reaction MoCp2* → Mo(Cp)* + (Cp)* on Mo(321); harmonic transition-state theory on RPBE//rev-vdW-DF2 (remark: an adsorbate's ring lies on the surface, and has nearly left its metal; the barrier may be too low, as DFT didn't follow the whole path); log10 of the forward rate constant in s⁻¹ (200 °C): 10.2; log10 of the forward rate constant in s⁻¹ (300 °C): 10.7; log10 of the forward rate constant in s⁻¹ (400 °C): 11.0
SiClF3(a) → SiClF2(a) + F(a) on Ti5Si3(0001)-Si/Ti; harmonic transition-state theory on RPBE//rev-vdW-DF2 (remark: the program warned about an electronic state; the barrier may be too low, as DFT didn't follow the whole path); log10 of the forward rate constant in s⁻¹ (200 °C): 12.1; log10 of the forward rate constant in s⁻¹ (300 °C): 12.3; log10 of the forward rate constant in s⁻¹ (400 °C): 12.4; log10 of the backward rate constant in s⁻¹ (300 °C, per site at unit coverages): 0.4; log10 of the reaction probability per collision from the gas (300 °C): 0.0
reaction Al(CH3)3* → Al(CH3)2* + CH3* on Rh(111) precovered with 1.9 acac per nm², 1.57 nm² cell, acac: acetylacetonate; harmonic transition-state theory on RPBE//rev-vdW-DF2 (remark: an adsorbed state may be short-lived; may be too fast, as any rise to the separated fragments isn't counted); log10 of the forward rate constant in s⁻¹ (200 °C): 12.2; log10 of the forward rate constant in s⁻¹ (300 °C): 12.3; log10 of the forward rate constant in s⁻¹ (400 °C): 12.4
reaction Co(EtCp)* → Co(cyclo[C(CHCH3)CHCHCHCH])* + H* on Co/Si-terminated CoSi2(110); harmonic transition-state theory on r²SCAN+rVV10//rev-vdW-DF2 (remark: the same calculation in rev-vdW-DF2 missed its lab check on barriers); log10 of the forward rate constant in s⁻¹ (200 °C): 6.6; log10 of the forward rate constant in s⁻¹ (300 °C): 7.6; log10 of the forward rate constant in s⁻¹ (400 °C): 8.4
reaction NiCp(NO)* → Ni(NO)* + (Cp)* on Ni/Si-terminated NiSi(111) precovered with 5.2 Cl per nm², cell cross-section 1.16 nm^2; harmonic transition-state theory on rev-vdW-DF2 (remark: this method missed its lab check on clean surfaces' barriers; the layer rearranges into a higher form than its reference, and a lower one may exist; the saddle has no imaginary mode on a rigid slab; the surface itself rearranges; the search may have missed a lower arrangement of the layer; a lower path may have been missed; DFT didn't follow the whole path; may be too fast, as any rise to the separated fragments isn't counted); log10 of the forward rate constant in s⁻¹ (200 °C): -8.7; log10 of the forward rate constant in s⁻¹ (300 °C): -5.0; log10 of the forward rate constant in s⁻¹ (400 °C): -2.4
CHC* → C2* + H* step on the (001) face of Al/Cu-terminated η2-CuAl, indexed with b < c < a; harmonic transition-state theory on optB88-vdW//rev-vdW-DF2 (remark: the same calculation in rev-vdW-DF2 missed its lab check on barriers); log10 of the forward rate constant in s⁻¹ (200 °C): 3.8; log10 of the forward rate constant in s⁻¹ (300 °C): 5.3; log10 of the forward rate constant in s⁻¹ (400 °C): 6.3; log10 of the backward rate constant in s⁻¹ (300 °C, per site at unit coverages): 7.0
reaction Ir(Me-amd)(CO)2* → Ir(Me-amd)(CO)* + CO* on Ir(111) precovered with 7.4 O per nm², 1.61 nm² cell, Me-amd: N,N'-dimethylacetamidinate; harmonic transition-state theory on RPBE//rev-vdW-DF2 (remark: the barrier may be too high, as the path starts above the reactants' lowest state; may be too fast, as any rise to the separated fragments isn't counted; the reactant is unbound in this method, so this means little); log10 of the forward rate constant in s⁻¹ (200 °C): 6.0; log10 of the forward rate constant in s⁻¹ (300 °C): 7.2; log10 of the forward rate constant in s⁻¹ (400 °C): 8.0
the reaction iPr-dad* → 2 CH3CH(CH3)NCH* on Al-terminated NiAl(100), iPr-dad: 1,4-diisopropyl-1,4-diazabutadiene; harmonic transition-state theory on rev-vdW-DF2 (remark: this method missed its lab check on barriers); log10 of the forward rate constant in s⁻¹ (200 °C): 4.9; log10 of the forward rate constant in s⁻¹ (300 °C): 6.4; log10 of the forward rate constant in s⁻¹ (400 °C): 7.4; log10 of the backward rate constant in s⁻¹ (300 °C, per site at unit coverages): -2.4; log10 of the reaction probability per collision from the gas (300 °C): 0.0
reaction TiCpCl3* + SiCl3* → TiCpCl2* + SiCl4* on Si-terminated C49-TiSi2(021) (axes a < c < b); harmonic transition-state theory on rev-vdW-DF2 (remark: this method missed its lab check on barriers; an adsorbed state has a lower form, perhaps behind a barrier; a lower path, on which other bonds change too, may exist); log10 of the forward rate constant in s⁻¹ (200 °C, per site at unit coverages): -4.1; log10 of the forward rate constant in s⁻¹ (300 °C, per site at unit coverages): -1.3; log10 of the forward rate constant in s⁻¹ (400 °C, per site at unit coverages): 0.7
reaction Ru(CH2CHCH2)2(cod)* → Ru(CH2CHCH2)(CH2CHCH)(cod)* + H* on Ru(0001) precovered with 10.1 H per nm², 1.59 nm² cell, cod: 1,5-cyclooctadiene; harmonic transition-state theory on RPBE//rev-vdW-DF2 (remark: the search may have missed a lower arrangement of the layer; the barrier may be too low, as DFT didn't follow the whole path; may be too fast, as any rise to the separated fragments isn't counted; the reactant is unbound in this method, so this means little); log10 of the forward rate constant in s⁻¹ (200 °C): 6.5; log10 of the forward rate constant in s⁻¹ (300 °C): 7.5; log10 of the forward rate constant in s⁻¹ (400 °C): 8.2
reaction HfH(cyclo[CCHCHCHCH])Cl* → HfHCl* + cyclo[CCHCHCHCH]* on Hf/N-terminated HfN(100); harmonic transition-state theory on rev-vdW-DF2 (remark: this method missed its lab check on barriers; DFT didn't follow the whole path); log10 of the forward rate constant in s⁻¹ (200 °C): -9.0; log10 of the forward rate constant in s⁻¹ (300 °C): -5.2; log10 of the forward rate constant in s⁻¹ (400 °C): -2.5; log10 of the backward rate constant in s⁻¹ (300 °C, per site at unit coverages): 7.7
decomposition of Al(CH3)2Cl* to Al(CH3)Cl* + CH3* on Cp-covered Al/Sc-terminated Al3Sc(111) at 3.0 Cp/nm², cell cross-section 2.03 nm^2; harmonic transition-state theory on optB88-vdW//rev-vdW-DF2 (remark: the same calculation in rev-vdW-DF2 missed its lab check on clean surfaces' barriers; the surface itself rearranges; may include a further rebuilding of the surface; may be too fast, as any rise to the separated fragments isn't counted); log10 of the forward rate constant in s⁻¹ (200 °C): 1.9; log10 of the forward rate constant in s⁻¹ (300 °C): 3.7; log10 of the forward rate constant in s⁻¹ (400 °C): 4.9